First-principles data

Crystal & Space group & Functional & Result \\
\hline
Sb2TeS2 & R3m & hybrid DFT (HSE06) & calculated least direct gap 0.89 eV \\
SrPtAs2O5 & Pnma & r²SCAN+rVV10 & calculated least direct gap 3.12 eV \\
HfCuAsSe & P3m1 & hybrid DFT (HSE06) & calculated least direct gap 1.12 eV; calculated band gap with spin-orbit coupling 0.32 eV \\
MgHg2CoTe4 & I-42m & hybrid DFT (HSE06) & calculated least direct gap 1.62 eV \\
potassium metasilicate & Cmcm & hybrid DFT (HSE06) & calculated least direct gap 5.68 eV \\
MgAlH5 & P21/c & hybrid DFT (HSE06) & calculated least direct gap 3.87 eV \\
PtHf2S5 & C2/m & r²SCAN+rVV10 & calculated least direct gap 0.77 eV \\
Bi5Fe7O18 & C2 & hybrid DFT (HSE06) & calculated least direct gap 2.70 eV \\
NaInTe2 & I-42d & hybrid DFT (HSE06) & calculated least direct gap 2.12 eV \\
BaNi2HfO6 & Pmm2 & r²SCAN+U & calculated least direct gap 0.56 eV \\
Li9Ca2AlNF13 & I4/mmm & hybrid DFT (HSE06) & calculated least direct gap 4.36 eV \\
Ba2CaMnSe4 & Cmc21 & DFT (r2SCAN) & calculated least direct gap 2.12 eV \\